Calculated properties

AsClCuGa (I212121), ε_biax = -0.8% in the (100) plane | PET-OMat-S (machine-learned potential) | strain energy per atom 0.449 meV/atom | avg. in-plane stress (+ = tension) -0.394 GPa
AsB3Ga3N5 (Cm), uniaxially strained by +0.8% along [100] | DFT-PBEsol | strain energy per atom 0.218 meV/atom | σ_uniaxial (tensile > 0) 0.995 GPa
NiRuSiSn (Pmn21), ε_biax = +2.4% in the (100) plane | PET-MAD-S 1.6 (machine-learned potential) | strain energy per atom 10.51 meV/atom | avg. in-plane stress (+ = tension) 4.143 GPa
Ge3Si11 (R3m), +1% uniaxial strain along [0001] | DFT-PBEsol | strain energy per atom 1.018 meV/atom | σ_uniaxial (tensile > 0) 1.613 GPa